{"formula": "amorphous InGaZnO4", "case": "O atom (bonded to 1 In, 1 Ga and 2 Zn; 2.70 Å from the defect) at an O vacancy (charge +2; the missing O was bonded to 2 In, 1 Ga and 1 Zn; nearest metals Ga at 2.2 Å, Zn at 2.4 Å, In at 2.4 Å, In at 3.0 Å and Zn at 3.4 Å)", "xc": "DFT (r2SCAN)", "remark": "not checked against measurements; a learned potential made the glass; without the cell's charged background, about 0.2 eV higher per unit of positive charge; with the core hole its sign may differ", "initial-state ΔBE(O 1s) vs. the O mean in the defect-free film [eV]": 0.20, "O 1s binding energy shift in the initial-state approximation, relative to the same atom without the defect [eV]": 0.48}